crystal  system  theory  remark  lower limit of log10 of the uptake rate on Ru(0001) over that on Al2O3 (150 °C)  upper limit of log10 of the uptake rate on Ru(0001) over that on Al2O3 (150 °C)
bare Ru(0001) surface relative to amorphous Al2O3 with 7.2 OH nm⁻²  initial uptake of isopropoxodimethylaluminium after the inhibitor acetic acid (100 Pa; a full layer wherever it stays), gas-phase precursor at a pressure of 10 Pa  transition-state theory on optB88-vdW//r2SCAN+rVV10 (no better than guessing on published processes)  r2SCAN+rVV10 missed its lab check on sticking probabilities; first steps on ideal surfaces, not a film's selectivity; one patch of a glass that a learned potential made; the limits are for a further step that takes 1 s or no time; the slab has a lower form; this approach missed its lab check on selectivity; uptake on Al2O3 may be too low; uptake on Ru(0001) may be too low  4.8  6.0